Task: estimate the HSE06 hybrid DFT result for a La-on-Sr substitution (LaSr) in Sr3Rh2Zn (R-3c) (1 in 12).
Answer: DOS near EF (about ±0.4 eV) 0.374 states/eV per atom

Task: estimate the MACE-MPA-0 (machine-learned potential) result for Hf3Ta2GaC2 (Cm).
Answer: volume per atom 16.2 Å3/atom

Q: What does HSE06 hybrid DFT give for the (010) surface of Ti3InN (C2/m) (4.1 Å film)?
A: The computed band gap is 0.00 eV.

Q: What does HSE06 hybrid DFT give for TaNb2WC3 (R3m)?
A: The DOS near EF (about ±0.4 eV) is 0.349 states/eV per atom.